Calculated properties

1. short-circuited W(110)/Hf₀.₅Zr₀.₅O₂(001)/W(110) capacitor with a polar Pca2_1 film, 8 cation planes thick, ordered alloy, bcc W strained to fit the film, abrupt single-domain model, polarization counted from cubic fluorite, with 1/2 O removed and 1/2 F added for each outermost cation at its top interface, polarized toward the top interface: r2SCAN+rVV10 (remark: not checked against measurements) out-of-plane internal field E_int in the film (positive if parallel to the polarization) 0.7 MV/cm
2. a shorted capacitor of polar (Pca21) Hf0.5Zr0.5O2 (001) between Mo(111) electrodes, 8 cation planes thick, ordered alloy, bcc Mo strained to fit the film, abrupt single-domain model, polarization counted from cubic fluorite: LDA on r2SCAN+rVV10 geometries (remark: not checked against measurements; the electrode is strained by up to 6.3%; an electrode reconstructed) out-of-plane internal field E_int in the film (positive if parallel to the polarization) 4.1 MV/cm